With r²SCAN ΔSCF, we obtain for an O atom (neighbours Ga at 1.84 Å (which has 4 O), Ga at 1.95 Å (5 O), In at 2.13 Å (5 O)) in amorphous InGaZnO₄ generated with a cooling rate of 270 K/ps (defect-free, melt-quenched sample 3) (remark: not checked against measurements; a learned potential made the glass) an O 1s BE shift vs. mean O BE of the defect-free film of 0.27 eV.
With HISS, we obtain for a defect pair of a magnesium-on-silicon substitution and a tin-on-silicon substitution in low quartz (SiO₂) (net magnetization 1 μB (q = +1), 0 μB (q = 0)) (remark: it has rearranged away from the named sites; the same atoms are lower as another defect; the carrier changes its orbital on the way; such barriers missed their lab check, and real ones can be far lower) an activation barrier for capture of a hole at charge 0, Marcus model of 0.00 eV.